AlB3N3P in Cm, No. 8 (-0.5% [001] uniaxial strain) was studied in PBE+D3(BJ), where its calculated E_gap equals 0.00 eV.